formula & symmetry & system & method & result \\
\hline
Mn3Ir3CrV & P-6m2 & -1% uniaxial strain along [11-20] & DFT-r2SCAN & density of states within about 0.2 eV of the Fermi level 1.262 states/eV per atom; energy relative to the unstrained cell 1.580 meV/atom; uniaxial stress, positive in tension -4.217 GPa \\
Ca2Rh3Co & R-3m & - & r²SCAN+rVV10 & density of states within about 0.2 eV of the Fermi level 0.817 states/eV per atom; spin polarisation near the Fermi level -31.13 %; largest spin moment on one atom 1.816 μB \\
corundum-type Ti2O3 & R-3c & - & DFT-r2SCAN & density of states within about 0.2 eV of the Fermi level 0.439 states/eV per atom \\
SnAuPr & P63mc & - & optPBE-vdW & density of states within about 0.2 eV of the Fermi level 1.893 states/eV per atom; spin polarisation near the Fermi level 90.51 %; largest spin moment on one atom 2.055 μB \\
SnPtPd2 & P4/mmm & -4.5% biaxial strain in the (001) plane & HISS & density of states within about 0.2 eV of the Fermi level 0.164 states/eV per atom; mean Fermi velocity 4.190 10⁵ m/s; energy relative to the unstrained cell 65.94 meV/atom; mean in-plane stress, positive in tension -16.30 GPa \\
InZnCa & C2/m & - & DFT-HSE06 & density of states within about 0.2 eV of the Fermi level 0.319 states/eV per atom \\
CaAgZnAl2 & Imm2 & on the lattice of SrAgZnAl2 & WC & density of states within about 0.2 eV of the Fermi level 0.452 states/eV per atom \\
BaMn2Sn2 & I4/mmm & - & PBEsol+SOC & density of states within about 0.2 eV of the Fermi level 0.408 states/eV per atom; largest spin moment on one atom 3.504 μB; largest orbital moment on one atom, in size 0.029 μB \\
ZnNb2Sc & P4/mmm & - & HISS & density of states within about 0.2 eV of the Fermi level 0.736 states/eV per atom \\
AuNi4 & C2/m & on the lattice of Pt4Au & DFT-PBEsol & density of states within about 0.2 eV of the Fermi level 1.903 states/eV per atom; spin polarisation near the Fermi level -80.44 %; largest spin moment on one atom 0.759 μB \\
wurtzite indium monobismuthide & - & - & HSE12s & density of states within about 0.2 eV of the Fermi level 0.031 states/eV per atom \\
CuNiMg2 & Fm-3m & - & DFT (LDA) & density of states within about 0.2 eV of the Fermi level 0.401 states/eV per atom; mean Fermi velocity 8.169 10⁵ m/s \\